The (101) surface of CsReO4 in Pnma (ending in O over Cs) was studied in r2SCAN, where its E_surf equals 0.16 J m-2. Within r2SCAN, the (10-12) LaAuGe surface in No. 186 (top layer Au, then Ge and 2 La) is found to have an electron work function of 3.33 eV. Within r2SCAN, the (100) ordered Ba0.875Sr0.125TiO3 surface in No. 107 (top layer Ti8O16, then Ba7SrO8, from the bulk band edges) is found to have an EA of 4.44 eV. the (101) CaMnSn surface in No. 129 (top layer Sn, then Mn) was studied in r2SCAN, where its sphere-integrated magnetic moment of the topmost manganese atoms equals 3.95 μB.